compound & symmetry & case & method & remark & result \\
\hline
Ti₂WCo₃Al₂Ge & #6 & - & HSE06 & - & N(E) within ~0.4 eV of EF 0.461 states/eV per atom \\
MoIrCo₂ & #123 & neutral Co antisite on the Mo site (Co_Mo), 32 atoms/cell & r2SCAN+rVV10 & - & N(E) within ~0.4 eV of EF 0.807 states/eV per atom; degree of spin polarisation around EF -15.85 %; total spin moment ms of the cell 15.62 Bohr magnetons; largest atomic spin magnetic moment 2.205 Bohr magnetons \\
Ta₅Fe & #12 & - & PBEsol & - & N(E) within ~0.4 eV of EF 0.842 states/eV per atom; degree of spin polarisation around EF 0.43 %; Hill shear modulus 78.90 GPa; VRH-averaged elastic modulus E 211.3 GPa; largest atomic spin magnetic moment 0.334 Bohr magnetons; ν (Hill average) 0.339 \\
CrFe₄Ir & #216 & Rh dopant on an Ir site (Rh_Ir), substituted fraction x = 1/4 & PBEsol & doubtful & N(E) within ~0.4 eV of EF 0.932 states/eV per atom; degree of spin polarisation around EF 8.66 %; total spin moment ms of the cell 21.59 Bohr magnetons; largest atomic spin magnetic moment 2.040 Bohr magnetons \\
RuNiSi & #156 & Co dopant on a Ni site (Co_Ni) (next to 3 Ni, 6 Ru and 5 Si), substituted fraction x = 1/12 & PBEsol & - & N(E) within ~0.4 eV of EF 0.613 states/eV per atom \\
Ti₃Pd₄ & #148 & Cu dopant on a Pd site (Cu_Pd) (8-fold site), substituted fraction x = 1/16 & vdW-DF3-opt1 & - & N(E) within ~0.4 eV of EF 1.083 states/eV per atom \\
Ba₃SrMg₈ & #156 & neutral Mg monovacancy (V_Mg) (site 1 of 4), 36 atoms/cell & r2SCAN & - & N(E) within ~0.4 eV of EF 0.776 states/eV per atom \\
Zr₂PdNiCu₂In₂ & #115 & Li dopant on a Cu site (Li_Cu) (site 2 of 2), substituted fraction x = 1/8 & PBEsol & - & N(E) within ~0.4 eV of EF 0.422 states/eV per atom \\
bcc Nb & - & As on a lattice site (As_Nb), x_As = 12.5% & PBEsol & - & N(E) within ~0.4 eV of EF 0.677 states/eV per atom \\
Pt5Cu & P4/mmm & neutral C interstitial, 24-atom cell & PBEsol & - & N(E) within ~0.4 eV of EF 1.150 states/eV per atom \\
Ti5CuAl4 & P4/mmm & neutral Al vacancy (site 1 of 2), 40-atom cell & GAM & - & N(E) within ~0.4 eV of EF 0.985 states/eV per atom \\
In₃Te₄ & #166 & Br dopant on a Te site (Br_Te) (3-fold site), substituted fraction x = 1/16 & mBEEF & doubtful & N(E) within ~0.4 eV of EF 0.234 states/eV per atom \\
Ca₂Rh & #225 & - & HSE12s & - & N(E) within ~0.4 eV of EF 0.511 states/eV per atom \\
Pt3In2 & P63/mmc & Sb substituting for In (site 3 of 3), 1 in 16 & PBEsol & - & N(E) within ~0.4 eV of EF 0.246 states/eV per atom \\
Au₂Ag₃ & #12 & neutral Au monovacancy (V_Au), 30 atoms/cell & r2SCAN & - & N(E) within ~0.4 eV of EF 0.242 states/eV per atom \\
Rh₃Cu₃S₈ & #166 & P dopant on a S site (P_S) (next to 1 Cu and 3 Rh), x_P = 3.12% & mTASK & - & N(E) within ~0.4 eV of EF 0.541 states/eV per atom \\
YPt₃Ni₂ & #191 & Co dopant on a Ni site (Co_Ni), substituted fraction x = 1/12 & PBEsol & - & N(E) within ~0.4 eV of EF 0.888 states/eV per atom; degree of spin polarisation around EF -3.71 %; total spin moment ms of the cell 1.073 Bohr magnetons; largest atomic spin magnetic moment 1.028 Bohr magnetons \\
HfSb₂ & #129 & - & r2SCAN+SOC & - & N(E) within ~0.4 eV of EF 0.316 states/eV per atom \\
Ca₃Pt₆PdB₂ & #12 & Al dopant on a Pt site (Al_Pt), substituted fraction x = 1/18 & r2SCAN+rVV10+SOC & - & N(E) within ~0.4 eV of EF 0.288 states/eV per atom \\
luzonite Cu₃AsS₄ & - & Ni dopant on a Cu site (Ni_Cu) (site 1 of 2), substituted fraction x = 1/15 & PBEsol & - & N(E) within ~0.4 eV of EF 0.339 states/eV per atom \\
RhCoCu₂Al₆ & #156 & Ge dopant on an Al site (Ge_Al) (next to 6 Al, 1 Co, 1 Cu and 3 Rh), substituted fraction x = 1/18 & PBEsol & - & N(E) within ~0.4 eV of EF 0.311 states/eV per atom \\
CaY₃Si₈ & #115 & - & PBEsol & - & N(E) within ~0.4 eV of EF 0.388 states/eV per atom \\
ZrIrNiAl & F-43m & Cd substituting for Al, 1 in 8 & r2SCAN & - & N(E) within ~0.4 eV of EF 0.620 states/eV per atom \\
PtCu₆ & #148 & neutral Pt monovacancy (V_Pt), 28 atoms/cell & PBEsol & - & N(E) within ~0.4 eV of EF 0.342 states/eV per atom \\